Simulation summary

| formula | system | theory | remark | result |
|---|---|---|---|---|
| aqueous reaction with reactants CH₃C(O)OOH and Si(GeH₃)₃(SiH₂OH) and products CH₃COOH and Si(GeH₃)₃(OSiH₂OH) | undissociated molecules at 1 mol/L in pure water, no explicit solvent | LC-ωPBE-D3(BJ)/SMD//B3LYP-D4 | checked against only a few measurements | Gibbs free energy of reaction at 25 °C -496.0 kJ/mol |
| Al2O3 on GaN(0001) | Al atom (bonded to 5 O at 1.82 to 1.93 Å; 2.3 Å from the defect's centre; 4.2 Å into the amorphous Al2O3 from the interface at the N face (000-1) of GaN) at interstitial H (charge +1; 3.5 Å into the amorphous Al2O3 from the interface at the N face (000-1) of GaN) in a stack | r2SCAN ΔSCF on HSE06 geometries | atoms' shifts narrowly missed their lab check; one small model of the interface; the glass has partly ordered; includes a wider rearrangement of the stack; the frozen core made Al's shifts 12% off in test molecules | Al 2p binding energy shift with respect to the same atom without the defect 0.21 eV |